Calculated properties

compound  symmetry  method  reflectivity at 58.4 nm (TDDFT) [%]  reflectivity at 30.4 nm (TDDFT) [%]  TD-DFT optical penetration depth δp at λ = 58.4 nm [nm]  TD-DFT optical penetration depth δp at λ = 30.4 nm [nm]  absorption length ratio L_abs(30.4 nm)/L_abs(58.4 nm)
Li3AlCl6  R3  LDA  8.7  0.30  12.5  368.8  29.5